At the DFT (PBEsol) level, Sr$_{2}$Pt$_{2}$Cd in Immm, no. 71 (r2SCAN-relaxed structure, a < b < c) shows a ballistic conductance per unit area across the (001) plane of 0.321 ×10¹⁵ S/m², a ballistic conductance per unit area across the (100) plane of 0.499 ×10¹⁵ S/m², a ballistic conductance per unit area across the (010) plane of 0.492 ×10¹⁵ S/m², a ballistic conductance per unit area across the (110) plane of 0.513 ×10¹⁵ S/m², a ballistic conductance per unit area across the (101) plane of 0.493 ×10¹⁵ S/m² and a ballistic conductance per unit area across the (011) plane of 0.467 ×10¹⁵ S/m². According to hybrid DFT (HSE06), Hg$_{2}$Cd in I4/mmm, no. 139 (r2SCAN-relaxed structure) (remark: the lattice has imaginary phonons at 295 K in one or more functionals) has a ballistic conductance per unit area across the (001) plane of 0.708 ×10¹⁵ S/m², a ballistic conductance per unit area across the (100) plane of 0.616 ×10¹⁵ S/m², a ballistic conductance per unit area across the (110) plane of 0.621 ×10¹⁵ S/m², a ballistic conductance per unit area across the (101) plane of 0.659 ×10¹⁵ S/m² and a ballistic conductance per unit area across the (111) plane of 0.646 ×10¹⁵ S/m². At the hybrid DFT (HSE06) level, LaMg2Ni in Cmcm (r2SCAN structure, axes a < c < b) shows a ballistic conductance per unit area across the (001) plane of 0.361 ×10¹⁵ S/m², a ballistic conductance per unit area across the (100) plane of 0.480 ×10¹⁵ S/m², a ballistic conductance per unit area across the (010) plane of 0.242 ×10¹⁵ S/m², a ballistic conductance per unit area across the (110) plane of 0.455 ×10¹⁵ S/m², a ballistic conductance per unit area across the (101) plane of 0.460 ×10¹⁵ S/m² and a ballistic conductance per unit area across the (011) plane of 0.325 ×10¹⁵ S/m². At the DFT (r2SCAN) level, BaOs2P2 in I4/mmm (r2SCAN structure) shows a ballistic conductance per unit area across the (001) plane of 0.190 ×10¹⁵ S/m², a ballistic conductance per unit area across the (100) plane of 0.371 ×10¹⁵ S/m², a ballistic conductance per unit area across the (110) plane of 0.358 ×10¹⁵ S/m², a ballistic conductance per unit area across the (101) plane of 0.359 ×10¹⁵ S/m² and a ballistic conductance per unit area across the (111) plane of 0.352 ×10¹⁵ S/m². At the DFT (r2SCAN) level, Cu3Au-type Pd$_{3}$Pb (r2SCAN-relaxed structure) shows a ballistic conductance per unit area across the (001) plane of 0.114 ×10¹⁵ S/m², a ballistic conductance per unit area across the (110) plane of 0.122 ×10¹⁵ S/m² and a ballistic conductance per unit area across the (111) plane of 0.122 ×10¹⁵ S/m². At the DFT (r2SCAN) level, LaAu in Pnma, no. 62 (r2SCAN-relaxed structure, b < c < a) shows a ballistic conductance per unit area across the (001) plane of 0.340 ×10¹⁵ S/m², a ballistic conductance per unit area across the (100) plane of 0.300 ×10¹⁵ S/m², a ballistic conductance per unit area across the (010) plane of 0.282 ×10¹⁵ S/m², a ballistic conductance per unit area across the (110) plane of 0.294 ×10¹⁵ S/m², a ballistic conductance per unit area across the (101) plane of 0.343 ×10¹⁵ S/m² and a ballistic conductance per unit area across the (011) plane of 0.304 ×10¹⁵ S/m². At the DFT (r2SCAN) level, damiaoite (PtIn$_{2}$) (remark: not checked against measurements) shows a ballistic conductance per unit area across the (001) plane of 0.799 ×10¹⁵ S/m², a ballistic conductance per unit area across the (110) plane of 0.765 ×10¹⁵ S/m², a ballistic conductance per unit area across the (111) plane of 0.804 ×10¹⁵ S/m² and a ⟨G/A⟩ in the ballistic limit, averaged over all plane normals of 0.789 ×10¹⁵ S/m². According to DFT (r2SCAN), ZrCuGa in P6$_{3}$/mmc, no. 194 (remark: not checked against measurements; the lattice has imaginary phonons at 295 K in one or more functionals) has a ballistic conductance per unit area across the (0001) plane of 0.715 ×10¹⁵ S/m², a ballistic conductance per unit area across the (10$\bar{1}$0) plane of 0.623 ×10¹⁵ S/m², a ballistic conductance per unit area across the (11$\bar{2}$0) plane of 0.641 ×10¹⁵ S/m², a ballistic conductance per unit area across the (10$\bar{1}$1) plane of 0.699 ×10¹⁵ S/m² and a ⟨G/A⟩ in the ballistic limit, averaged over all plane normals of 0.700 ×10¹⁵ S/m². According to LAK, LuAg$_{4}$ in I4/m, no. 87 (r2SCAN-relaxed structure) has a ballistic conductance per unit area across the (001) plane of 0.467 ×10¹⁵ S/m², a ballistic conductance per unit area across the (100) plane of 0.442 ×10¹⁵ S/m², a ballistic conductance per unit area across the (110) plane of 0.465 ×10¹⁵ S/m², a ballistic conductance per unit area across the (101) plane of 0.491 ×10¹⁵ S/m² and a ballistic conductance per unit area across the (111) plane of 0.502 ×10¹⁵ S/m². At the LAK level, Ba$_{2}$Pd in Pnma, no. 62 (relaxed using the r2SCAN functional, b the shortest axis and c the longest) shows a ballistic conductance per unit area across the (001) plane of 0.151 ×10¹⁵ S/m², a ballistic conductance per unit area across the (100) plane of 0.255 ×10¹⁵ S/m², a ballistic conductance per unit area across the (010) plane of 0.250 ×10¹⁵ S/m², a ballistic conductance per unit area across the (110) plane of 0.268 ×10¹⁵ S/m², a ballistic conductance per unit area across the (101) plane of 0.232 ×10¹⁵ S/m² and a ballistic conductance per unit area across the (011) plane of 0.232 ×10¹⁵ S/m². At the DFT (PBEsol) level, ZrHg$_{3}$ in Pm$\bar{3}$m, no. 221 (r2SCAN-relaxed structure) (remark: the lattice has imaginary phonons at 295 K in one or more functionals) shows a ballistic conductance per unit area across the (001) plane of 0.622 ×10¹⁵ S/m², a ballistic conductance per unit area across the (110) plane of 0.664 ×10¹⁵ S/m² and a ballistic conductance per unit area across the (111) plane of 0.675 ×10¹⁵ S/m². According to LAK, sudburyite (PdSb) in P63/mmc (r2SCAN structure) has a ballistic conductance per unit area across the (0001) plane of 0.773 ×10¹⁵ S/m², a ballistic conductance per unit area across the (10$\bar{1}$0) plane of 0.706 ×10¹⁵ S/m², a ballistic conductance per unit area across the (11$\bar{2}$0) plane of 0.729 ×10¹⁵ S/m² and a ballistic conductance per unit area across the (10$\bar{1}$1) plane of 0.716 ×10¹⁵ S/m². According to DFT (PBEsol), LaOsGe$_{3}$ in I4mm, no. 107 (r2SCAN-relaxed structure) has a ballistic conductance per unit area across the (001) plane of 0.469 ×10¹⁵ S/m², a ballistic conductance per unit area across the (100) plane of 0.319 ×10¹⁵ S/m², a ballistic conductance per unit area across the (110) plane of 0.311 ×10¹⁵ S/m², a ballistic conductance per unit area across the (101) plane of 0.356 ×10¹⁵ S/m² and a ballistic conductance per unit area across the (111) plane of 0.333 ×10¹⁵ S/m². According to DFT (r2SCAN), HfBe$_{2}$ in P6/mmm, no. 191 (r2SCAN-relaxed structure) (remark: the lattice has imaginary phonons at 295 K in one or more functionals) has a ballistic conductance per unit area across the (0001) plane of 0.937 ×10¹⁵ S/m², a ballistic conductance per unit area across the (10$\bar{1}$0) plane of 0.736 ×10¹⁵ S/m², a ballistic conductance per unit area across the (11$\bar{2}$0) plane of 0.746 ×10¹⁵ S/m² and a ballistic conductance per unit area across the (10$\bar{1}$1) plane of 0.888 ×10¹⁵ S/m². At the hybrid DFT (HSE06) level, δ-TaN in Fm$\bar{3}$m, no. 225 (remark: not checked against measurements; the lattice has imaginary phonons at 295 K in one or more functionals) shows a ballistic conductance per unit area across the (001) plane of 1.48 ×10¹⁵ S/m², a ballistic conductance per unit area across the (110) plane of 1.65 ×10¹⁵ S/m², a ballistic conductance per unit area across the (111) plane of 1.69 ×10¹⁵ S/m² and a ⟨G/A⟩ in the ballistic limit, averaged over all plane normals of 1.62 ×10¹⁵ S/m².